Simulation summary

r²SCAN ΔSCF on r²SCAN+rVV10 geometries run on clean m-HfO2(-111), surface Hf atom (bonded to 6 O, and to O of the adsorbate; 1.3 Å below the adsorbate-free surface's top heavy atom) beside intact adsorbed CF3COOH, adsorption density 0.76 nm⁻² (remark: its lab check passed, but had no case like this; at best metastable, as a reacted form is lower; a bond of the surface opens; less sure for a transition metal in a compound) finished: hafnium 4f7/2 core-electron binding energy shift (ΔCEBE) from the same level in the substrate = 0.15 eV, initial-state contribution to the Hf 4f7/2 core-level shift relative to the substrate peak = 0.01 eV, Hf 4f7/2 XPS shift due to final-state effects, measured from the substrate's own peak = 0.14 eV